Computed values

ZnCdTe2 (space group I-42d); LDA; bulk modulus: 48 GPa
NbScCl8 (space group P2); PBE (remark: doubtful); hole mass (harmonic mean over directions): 2.231 m_e
NbScO4 (space group P-4m2), P = 16 GPa; MACE-MPA-0 (machine-learned potential); lowest optical phonon at the zone centre (negative if imaginary): 54.39 cm⁻¹
SnPb2S2Se (space group Imm2); PBEsol; energy of formation: -0.51 eV per atom